## trigonal TiSi₂C₃ in No. 156, uniaxial [0001] strain of +1%
PBE results
a: 3.160 Å
cell length c: 15.89 Å
crystallographic density D_x: 3.385 g/cm³
average nearest-neighbor distance: 1.932 Å
min. C–1NN distance: 1.882 Å
maximum first-shell bond length around carbon: 2.110 Å

## tetragonal Zr₃Pb₂CaO₉ in No. 99, -0.5% biaxial strain parallel to (001)
PBEsol results
a: 4.068 Å
cell length c: 12.89 Å
crystallographic density D_x: 6.787 g/cm³
average nearest-neighbor distance: 2.112 Å
min. Ca–1NN distance: 2.392 Å
maximum first-shell bond length around calcium: 2.392 Å

## orthorhombic InB₇N₈ in No. 38
rev-vdW-DF2 results
a: 2.595 Å
unit cell dimension b: 13.15 Å
cell length c: 9.367 Å
crystallographic density D_x: 3.143 g/cm³
average nearest-neighbor distance: 1.481 Å

## hexagonal Co₂Si in No. 194, P = 6 GPa
r²SCAN results
a: 3.825 Å
cell length c: 4.788 Å
crystallographic density D_x: 7.988 g/cm³
average nearest-neighbor distance: 2.270 Å
experiment: Co2Si (Pnma) at ambient pressure: density 7.28 g/cm³ (273 K)

## tetragonal VTiO₄ in No. 119, +2.25% biaxial strain parallel to (110)
PBEsol results
a: 3.743 Å
cell length c: 9.583 Å
crystallographic density D_x: 4.031 g/cm³
average nearest-neighbor distance: 1.918 Å
min. V–1NN distance: 1.909 Å
maximum first-shell bond length around vanadium: 1.942 Å

## hexagonal TiN in No. 194
PBEsol results
a: 2.906 Å
cell length c: 10.50 Å
crystallographic density D_x: 5.352 g/cm³
average nearest-neighbor distance: 2.119 Å
experiment: TiN (Fm-3m): density 5.39 g/cm³

## orthorhombic GaIn₄Sb₅ in No. 44
PBEsol results
a: 4.567 Å
unit cell dimension b: 22.77 Å
cell length c: 6.421 Å
crystallographic density D_x: 5.659 g/cm³
average nearest-neighbor distance: 2.755 Å
min. Ga–1NN distance: 2.656 Å

## NbCoCu in Imma, -1.2% uniaxial strain along [001]
PBEsol results
a: 4.707 Å
unit cell dimension b: 4.851 Å
cell length c: 6.674 Å
crystallographic density D_x: 9.388 g/cm³
average nearest-neighbor distance: 2.496 Å
min. Cu–1NN distance: 2.354 Å

## Te-I, +0.5% biaxial strain parallel to (0001)
PBE results
a: 4.538 Å
cell length c: 5.937 Å
crystallographic density D_x: 6.005 g/cm³
average nearest-neighbor distance: 2.888 Å
min. Te–1NN distance: 2.888 Å
maximum first-shell bond length around tellurium: 2.888 Å
experiment: unstrained Te (P3121): a = 4.45, c = 5.91 Å (298 K); unstrained Te (hexagonal-rhombohedral, P3121): density 6.25 g/cm³

## tetragonal SnHfO₄ in No. 88, P = 12 GPa
r²SCAN results
a: 4.989 Å
cell length c: 10.28 Å
crystallographic density D_x: 9.374 g/cm³
average nearest-neighbor distance: 1.990 Å
min. Sn–1NN distance: 1.969 Å
maximum first-shell bond length around tin: 1.969 Å

## berlinite (AlPO₄)
PBEsol results
a: 4.987 Å
cell length c: 11.03 Å
crystallographic density D_x: 2.557 g/cm³
average nearest-neighbor distance: 1.570 Å
min. O–1NN distance: 1.534 Å
maximum first-shell bond length around oxygen: 1.536 Å
experiment: a = 4.94, c = 10.96 Å (hexagonal), density 2.618 g/cm³ (berlinite (α-quartz type), 298 K, X-ray diffraction)

## orthorhombic NiCuCoRh in No. 25, Pmm2 ordered phase, 100% dissimilar pairs
PBE results
a: 2.564 Å
unit cell dimension b: 4.213 Å
cell length c: 4.505 Å
crystallographic density D_x: 9.696 g/cm³
average nearest-neighbor distance: 2.533 Å

## orthorhombic Cu₃AgO₂ in No. 64, uniaxial [100] strain of +2%
PBEsol results
a: 5.846 Å
crystallographic density D_x: 6.591 g/cm³
average nearest-neighbor distance: 1.872 Å
min. Cu–1NN distance: 1.817 Å
maximum first-shell bond length around copper: 1.818 Å
average transverse strain: -0.847 %

## hexagonal Zn₂Sr in No. 191, P = 3 GPa
PBEsol results
a: 4.445 Å
cell length c: 3.921 Å
crystallographic density D_x: 5.406 g/cm³
average nearest-neighbor distance: 2.787 Å
mean Sr-site bond distance (CN = 14): 3.328 Å

## monoclinic NiPdIr₂Si₄ in No. 6
PBE results
a: 5.372 Å
unit cell dimension b: 3.498 Å
cell length c: 6.069 Å
crystallographic density D_x: 9.639 g/cm³
average nearest-neighbor distance: 2.392 Å
interaxial angle β in the conventional cell: 90.43 degrees

## monoclinic CoIrSi₂ in No. 4
PBEsol results
a: 4.568 Å
unit cell dimension b: 4.599 Å
cell length c: 4.584 Å
crystallographic density D_x: 10.60 g/cm³
average nearest-neighbor distance: 2.362 Å
interaxial angle β in the conventional cell: 90.09 degrees

## monoclinic AlGa₂InO₆ in No. 8, +0.8% biaxial strain parallel to (001)
PBEsol results
a: 12.63 Å
unit cell dimension b: 3.135 Å
cell length c: 5.877 Å
crystallographic density D_x: 5.525 g/cm³
average nearest-neighbor distance: 1.860 Å
min. Al–1NN distance: 1.761 Å

## rhombohedral GaCuOSe in No. 160, P = 3 GPa
PBEsol results
a: 3.503 Å
cell length c: 17.62 Å
crystallographic density D_x: 6.073 g/cm³
average nearest-neighbor distance: 2.105 Å
min. Cu–1NN distance: 2.044 Å
maximum first-shell bond length around copper: 2.280 Å

## InGa2P3 in P3m1, -2.4% biaxial strain in the (11-20) plane
PBE results
a: 3.943 Å
cell length c: 9.597 Å
crystallographic density D_x: 4.378 g/cm³
average nearest-neighbor distance: 2.374 Å
min. Ga–1NN distance: 2.338 Å
maximum first-shell bond length around gallium: 2.420 Å

## orthorhombic Mo₂W₂NbTa in No. 38, -1.6% biaxial strain parallel to (100)
PBEsol results
a: 3.216 Å
unit cell dimension b: 4.448 Å
cell length c: 13.24 Å
crystallographic density D_x: 14.61 g/cm³
average nearest-neighbor distance: 2.702 Å
min. Mo–1NN distance: 2.681 Å

## Ti3MoCN in Imm2, +1.5% uniaxial strain along [010]
r²SCAN results
a: 4.147 Å
unit cell dimension b: 4.317 Å
cell length c: 8.695 Å
crystallographic density D_x: 5.666 g/cm³
average nearest-neighbor distance: 2.036 Å
min. N–1NN distance: 2.043 Å

## trigonal Ge₂As₂Te₅ in No. 164, +1.2% biaxial strain parallel to (0001)
rVV10 results
a: 4.278 Å
cell length c: 16.70 Å
crystallographic density D_x: 5.856 g/cm³
average nearest-neighbor distance: 2.976 Å
min. As–1NN distance: 2.907 Å
maximum first-shell bond length around arsenic: 3.105 Å
experiment: unstrained Ge2As2Te5 (trigonal, P-3m1): a = 4.084, c = 17.01 Å, density 6.3 g/cm³ (X-ray density)

## LiMnAu2 in Fm-3m, at 2 GPa
PBEsol results
a: 6.182 Å
crystallographic density D_x: 12.81 g/cm³
average nearest-neighbor distance: 2.677 Å
mean Mn-site bond distance (CN = 8): 2.677 Å

## triclinic Si₅Ge₇N₁₆ in No. 1
r²SCAN results
a: 5.810 Å
unit cell dimension b: 7.995 Å
cell length c: 8.020 Å
crystallographic density D_x: 4.483 g/cm³
average nearest-neighbor distance: 1.756 Å

## orthorhombic Pb₄SSeTe₂ in No. 25, -1.6% biaxial strain parallel to (010)
r²SCAN results
a: 4.368 Å
unit cell dimension b: 6.377 Å
cell length c: 8.773 Å
crystallographic density D_x: 8.120 g/cm³
average nearest-neighbor distance: 3.038 Å
min. Se–1NN distance: 3.008 Å

## trigonal Zn₃SSeTe in No. 156
PBE results
a: 4.086 Å
cell length c: 20.09 Å
crystallographic density D_x: 4.969 g/cm³
average nearest-neighbor distance: 2.466 Å
min. Se–1NN distance: 2.471 Å
maximum first-shell bond length around selenium: 2.498 Å

## trigonal MoV₂TaCN₃ in No. 156, -2.4% biaxial strain parallel to (0001)
PBE results
a: 2.781 Å
cell length c: 11.20 Å
crystallographic density D_x: 9.581 g/cm³
average nearest-neighbor distance: 2.095 Å
min. Mo–1NN distance: 2.151 Å
maximum first-shell bond length around molybdenum: 2.184 Å

## Zn4Ta2O9 in P-3c1, -0.5% biaxial strain in the (0001) plane
r²SCAN results
a: 5.158 Å
cell length c: 14.23 Å
crystallographic density D_x: 7.774 g/cm³
average nearest-neighbor distance: 1.949 Å
min. O–1NN distance: 1.894 Å
maximum first-shell bond length around oxygen: 2.308 Å

## Ge3SSeTe in Cm, +1.6% uniaxial strain along [001]
PBE results
a: 17.64 Å
unit cell dimension b: 3.988 Å
cell length c: 4.346 Å
crystallographic density D_x: 5.010 g/cm³
average nearest-neighbor distance: 2.613 Å
min. S–1NN distance: 2.489 Å

## rhombohedral NbTiCSi in No. 160, P = 5 GPa
PBE results
a: 3.053 Å
cell length c: 19.78 Å
crystallographic density D_x: 5.646 g/cm³
average nearest-neighbor distance: 2.270 Å
min. Nb–1NN distance: 2.178 Å
maximum first-shell bond length around niobium: 2.178 Å

## monoclinic Nb₂TaAsO₁₀ in No. 6, P = 12 GPa
r²SCAN results
a: 3.804 Å
unit cell dimension b: 3.685 Å
cell length c: 12.50 Å
crystallographic density D_x: 5.702 g/cm³
average nearest-neighbor distance: 1.819 Å
min. Ta–1NN distance: 1.870 Å

## Ge3Si3N8 in R3
PBE results
a: 9.445 Å
cell length c: 5.800 Å
crystallographic density D_x: 4.606 g/cm³
average nearest-neighbor distance: 1.775 Å